DFT results

Formula  Symmetry  Theory  Remark  Enthalpy of formation [eV per atom]
Cu₂HgSnSe₂S₂  Fmm2, No. 42  PBEsol  -  -0.30
Sr₃PdCu  P2₁/m, No. 11  LDA  doubtful: it includes the strain energy of another functional's geometry  -0.22
Co₃Ru₃Ge₂Si  P6̄2m, No. 189  PET-OMat-S (machine-learned potential)  -  -0.12
HfSiC2  Pmc21  PET-OMat-S (machine-learned potential)  -  -0.18